When As substituting for Si (site 5 of 5) in CSi5 (P-6m2) (1 in 30) is calculated with DFT (PBEsol), the substitutional energy is 0.26 eV.
When Ge substituting for Ga (next to 1 In and 3 Se) in InGa3Se3S (P3m1) (1 in 12) is calculated with DFT-LDA (remark: doubtful: it includes the strain energy of another functional's geometry), the substitutional energy is 1.47 eV.
When titanium-site bismuth (BiTi) in ordered Zr0.5Ti0.5O2 (I-4m2) ((001)-oriented, in-plane biaxial strain of -1%, 1 of 5 sites doped) is calculated with DFT (PBEsol) (remark: doubtful), the substitutional energy is 7.43 eV.
We ran DFT (PBE) on tin-site indium (InSn) (site 3 of 5) in ordered Sn0.5Ge0.4Si0.1 (Cm) (on 1 of 15 sublattice sites) (remark: doubtful: it includes the strain energy of another functional's geometry) and found that its substitutional energy is 0.20 eV.
When scandium-site zirconium (ZrSc) in CsCl-type ScAg (on 1 of 16 sublattice sites) is calculated with r2SCAN meta-GGA, the substitutional energy is 0.80 eV.
When carbon-site nitrogen (NC) (site 6 of 6) in SnSi5C6 (P3m1) (on 1 of 24 sublattice sites) is calculated with DFT (PBE) (remark: doubtful: it includes the strain energy of another functional's geometry), the substitutional energy is -0.01 eV.
When Al substituting for Co in CoNiSi2 (Pmmm) (under -3.6% of biaxial strain in the (100) plane, 1 in 8) is calculated with DFT (PBEsol), the substitutional energy is 2.43 eV.
When strontium-site bismuth (BiSr) in PbSrTi2O6 (P4mm) (on 1 of 4 sublattice sites) is calculated with DFT (PBE), the substitutional energy is 4.94 eV.
When Ge substituting for P in Al3PSb2 (Cm) (1 in 5) is calculated with PET-MAD-S 1.6 (machine-learned potential), the substitutional energy is 1.59 eV.
When germanium-site antimony (SbGe) (site 1 of 2) in ordered Sn0.5GeSi1.5N4 (Pm) (on 1 of 4 sublattice sites) is calculated with DFT (PBE) (remark: doubtful: it includes the strain energy of another functional's geometry), the substitutional energy is 3.76 eV.
We ran SevenNet-l3i5 (machine-learned potential) on indium-site zinc (ZnIn) in InPbTe2 (R-3m) (on 1 of 7 sublattice sites) and found that its substitutional energy is 0.42 eV.
When aluminum-site germanium (GeAl) in w-AlN ((0001)-oriented, in-plane biaxial strain of -1.5%, 1 of 18 sites doped) is calculated with MACE-MPA-0 (machine-learned potential), the substitutional energy is 3.22 eV.